Sb 4-atom cluster supported on TiN(111) with a complete NH layer occupying the next layer of N sites, unreacted with the surface; RPBE (remark: the same calculation in r2SCAN+rVV10 missed its lab check; an idealized termination); energy of the heaped or upright form less the flat-lying form -1.45 eV